Ir1 Ru1 S4 (space group P21/c, #14) by r²SCAN -> density of states at the Fermi level 0.41 per eV per atom